Computed values

Calculations on the initial uptake of bis(ethylcyclopentadienyl)ruthenium after the inhibitor butanal (100 Pa; a layer with a one-molecule gap in each cell wherever it stays) on bare Mo(110) versus methylated amorphous SiO2 (a model of SiOCH), with 2.8 Si-CH3 and 1.4 OH per nm² (precursor at 10 Pa) with transition-state theory on rev-vdW-DF2//r2SCAN+rVV10 (no better than guessing on published processes) (remark: this method missed its lab check on sticking probabilities; first steps on ideal surfaces, not a film's selectivity; one patch of a glass that a learned potential made; the slab may have a lower form; this approach missed its lab check on selectivity; uptake on Mo(110) may be too high; uptake on SiOCH may be too high) yield a log10 of the ratio of the uptake rate on Mo(110) to that on SiOCH at 250 °C of 0.7 and a log10 of the ratio of the uptake rate on Mo(110) to that on SiOCH at 350 °C of -0.1.